{"compound": "bare Rh(111)", "system": "surface Rh atom (bonded to 9 Rh, and to Cl of the adsorbate; 0.1 Å above the adsorbate-free surface's top heavy atom; one of 4 alike) beside intact adsorbed NbCl5, coverage 1.01 per nm²", "method": "PBEsol ΔSCF on r2SCAN+rVV10 geometries", "remark": "its lab check passed, but had no case like this; at best metastable, as a reacted form is lower", "Rh 3d5/2 BE (vs. EF, one-point calibration to experiment) [eV]": 306.87, "ΔBE(Rh 3d5/2) vs. the substrate peak [eV]": -0.35}